First-principles data

a-InGaZnO4, In atom (bonded to 5 O; to 6 O without the defect; 2.64 Å from the defect) at an O vacancy holding two H (charge +2; as one H on metal and a hydroxyl; the missing O was bonded to 2 In and 1 Zn; nearest metals In at 2.0 Å, In at 2.3 Å, Zn at 2.7 Å, Ga at 3.4 Å and Ga at 3.6 Å) | r2SCAN (remark: not checked against measurements; a learned potential made the glass; the structure isn't a minimum in HSE06; without the cell's charged background, about 0.2 eV higher per unit of positive charge; with the core hole its sign may differ) | initial-state indium 1s core-electron binding energy minus its mean value in the film without defects 0.21 eV | initial-state contribution to the In 1s binding energy shift, referenced to the same atom with no defect present 0.05 eV